Simulation summary

r2SCAN+rVV10 run on Na4Ge2Te5 (space group P-1) finished: bulk modulus = 20 GPa
r²SCAN run on NaScSi2O6 (space group C2/c) finished: bulk modulus = 112 GPa
r²SCAN run on Hf6CoGa2 (space group P-62m) finished: bulk modulus = 127 GPa
r2SCAN+U+rVV10 run on cryolite-type Na3CuF6 finished: bulk modulus = 58 GPa